1. SrMoO3 [Ibam]: r²SCAN+U Mo NQCC (absolute value) 4.27 MHz, frequency of the uppermost Mo NQR line 1.24 MHz
2. SrMgRhZn [R3m]: DFT (r2SCAN) Mg NQCC (absolute value) 9.37 MHz, frequency of the uppermost Mg NQR line 2.81 MHz, principal component of the electric field gradient at the rhodium site 2.02 ×10²¹ V/m², EFG asymmetry parameter η at the Rh site 0.00, principal component of the electric field gradient at the zinc site 7.02 ×10²¹ V/m², EFG asymmetry parameter η at the Zn site 0.00
3. C12H16Cl4N2Pd [C2/m]: r²SCAN+rVV10 Cl NQCC (absolute value) 35.1 MHz, frequency of the uppermost Cl NQR line 17.6 MHz
4. ThMo6S8 [R-3]: DFT (r2SCAN) Mo NQCC (absolute value) 1.67 MHz, frequency of the uppermost Mo NQR line 0.444 MHz
5. Ag8Cr3O12I2 [P63/m]: DFT (r2SCAN) I NQCC (absolute value) 224 MHz, frequency of the uppermost I NQR line 67.1 MHz
6. Mg2Pd2Ga [C2/c]: DFT (r2SCAN) Pd NQCC (absolute value) 193 MHz, frequency of the uppermost Pd NQR line 56.8 MHz, principal component of the electric field gradient at the gallium site -8.40 ×10²¹ V/m², EFG asymmetry parameter η at the Ga site 0.20, Ga NQCC (absolute value) 34.7 MHz, frequency of the uppermost Ga NQR line 17.5 MHz
7. Co3Ni2Pd2 [C2/m]: DFT (r2SCAN) Pd NQCC (absolute value) 24.3 MHz, frequency of the uppermost Pd NQR line 7.23 MHz
8. SrNi4P3 [P4/mmm]: DFT (r2SCAN) Ni NQCC (absolute value) 6.01 MHz, frequency of the uppermost Ni NQR line 3.02 MHz